Simulation summary

Calculations on a Sc₅Ru₄In(110) slab in #123 (9.1 Å film) with LDA yield a DOS near EF (about ±0.2 eV) of 0.799 states/eV per atom. With PBEsol, we obtain for an Ag₄CuIn₃(11-20) slab in #156 (6.1 Å film) a DOS near EF (about ±0.2 eV) of 0.412 states/eV per atom. Calculations on an Au₁₂Ge(001) slab in #204 (7.7 Å film) with PBEsol yield a DOS near EF (about ±0.2 eV) of 0.409 states/eV per atom. Calculations on a Ti₃Zr₂C₂N₃(100) slab in #12 (9.0 Å film) with PBEsol yield a DOS near EF (about ±0.2 eV) of 0.419 states/eV per atom. Calculations on a (110) film of NbWMo (about 8 Å thick ({10-10} on the underlying hexagonal axes), with Co for the outermost W) with optB88-vdW yield a DOS near EF (about ±0.2 eV) of 1.004 states/eV per atom. Calculations on the (11-20) surface of SrNiGe2 in R-3m (6.0 Å film) with r2SCAN (remark: doubtful) yield a DOS near EF (about ±0.2 eV) of 0.540 states/eV per atom. With LDA, we obtain for a thin (100)-oriented layer of Tc₂P₃ (about 10 Å thick, with As for the outermost P) a DOS near EF (about ±0.2 eV) of 0.618 states/eV per atom. With TASK, we obtain for a sheet of NiSe2 in P-3m1 (5 layers) a DOS near EF (about ±0.2 eV) of 0.402 states/eV per atom. Calculations on the (111) face of cesium hexabromotungstate(IV) in #225 (12.2 Å film) with BEEF-vdW yield a DOS near EF (about ±0.2 eV) of 1.496 states/eV per atom. Calculations on MgZr₂Au₃ in #123 with r2SCAN+D3(BJ) yield a DOS near EF (about ±0.2 eV) of 0.732 states/eV per atom. Calculations on an Y₄IrAg₃(110) slab in #123 (7.4 Å film) with vdW-DF-C09 yield a DOS near EF (about ±0.2 eV) of 0.824 states/eV per atom. Calculations on the (110) surface of V4Ru3Co in P4/mmm (10.5 Å film) with PBEsol yield a DOS near EF (about ±0.2 eV) of 1.114 states/eV per atom, a degree of spin polarisation around EF of 1.18 % and a largest on-site spin moment of 0.627 μB.